Calculated properties

| formula | system | theory | remark | result |
|---|---|---|---|---|
| interfacial Co at coincident Cu(111)/3C-SiC(-1-1-1) (C-terminated) | solute coverage 1 atom per 0.72 nm², 13:9 coincidence cell, 13.9° rotation, SiC strained -1.4% and -1.4% | DFT (r2SCAN) | not checked against measurements; an idealized interface, with no sites tried inside the SiC | solute binding energy at the most stable site relative to a substitutional site in bulk Cu, negative if bound -0.21 eV |
| Al at the Σ13 (431)[-111] symmetric tilt grain boundary in fcc Cu | one solute atom per 0.98 nm² | RPBE | the same calculation in r2SCAN missed its lab check | solute binding energy at the most stable site relative to a substitutional site in bulk Cu, negative if bound -0.11 eV |
| Pd segregant at the N-terminated Cu(111)/WC-type TaN(0001) coincidence interface | solute coverage 1 atom per 0.66 nm², 4:3 coincidence cell, 30° rotation, TaN strained -0.6% and -0.6% | RPBE | not checked against measurements; an idealized interface, with no sites tried inside the TaN | solute binding energy at the most stable site relative to a substitutional site in bulk Cu, negative if bound -0.05 eV |
| silver at the coincidence-lattice interface between the (111) face of Cu and the (0001) face of Ru | occupying the Cu lattice site 1.1 Å from the boundary plane, 0.72 nm² of interface per impurity atom, 13:12 surface cell coincidence, in-plane misorientation 16.1°, Ru slab strained by -2.7% and -2.7% | DFT (r2SCAN) | not checked against measurements; an idealized interface, with no sites tried inside the Ru | energy of the segregated solute minus that of the solute on a substitutional site in bulk Cu 0.04 eV |
| F segregant at the O-terminated Cu(111)/SiO2(0001) coincidence interface (SiO2 as α-quartz) | solute coverage 1 atom per 0.66 nm², 4:1 coincidence cell, 0° rotation, SiO2 strained 2.8% and 2.8% | RPBE | not checked against measurements; an idealized interface, with no sites tried inside the SiO2 | solute binding energy at the most stable site relative to a substitutional site in bulk Cu, negative if bound -1.70 eV |
| Si at the coincidence interface of Cu(111) with bcc Ta(110) | one solute atom per 0.78 nm², matched at 14:10 surface cells, rotated by 10.2°, Ta strained by 3.1% and -2.7% | DFT-PBEsol | not checked against measurements; an idealized interface, with no sites tried inside the Ta | solute binding energy at the most stable site relative to a substitutional site in bulk Cu, negative if bound -0.33 eV |
| Sn at the coincidence interface of Cu(111) with Al-terminated α-Al2O3(0001) | substituting for Cu 1.6 Å from the interface plane, one solute atom per 0.72 nm², matched at 13:4 surface cells, rotated by 13.9°, Al2O3 strained by -4.2% and -4.2% | DFT (r2SCAN) | not checked against measurements; an idealized interface, with no sites tried inside the Al2O3; the cell's two interfaces act on each other across the thin layer | energy of the segregated solute minus that of the solute on a substitutional site in bulk Cu -0.55 eV |
| interfacial In in the Cu(111)/Si3N4(0001) coincidence interface (beta polymorph of Si3N4) | most stable interstitial site, one solute atom per 0.50 nm², matched at 9:1 surface cells, rotated by 0°, Si3N4 strained by -0.3% and -0.3% | DFT (r2SCAN) | not checked against measurements; an idealized interface, with no sites tried inside the Si3N4 | energy of the segregated solute minus that of the solute on a substitutional site in bulk Cu 1.43 eV |